Simulation summary

| crystal | case | functional | remark | segregation energy from the film's middle (negative if favorable) [eV per La] |
|---|---|---|---|---|
| a free-standing (110) film of 6 cation layers cut from rutile (P42/mnm) GeO2 | 2×1 cell, bare, doped with 2 La for Ge and 1 O vacancy per 36 Å² cell, dopants in the outermost cation layer | r²SCAN+rVV10 | this method missed its lab check | -1.116 |
| free-standing (111) slab of monoclinic (P21/c) HfO2 with 6 cation layers | bare, La_Hf and H_i co-doping, 1 and 1 per 49 Å² cell, dopants in the subsurface cation layer | LDA on r²SCAN+rVV10 geometries | the same calculation in r2SCAN+rVV10 missed its lab check | -0.905 |